Calculated properties

| Formula | Space group | Theory | ΔHf [eV per atom] |
|---|---|---|---|
| MnPtNiGa | F-43m, #216 | MACE-MPA-0 (machine-learned potential) | -0.41 |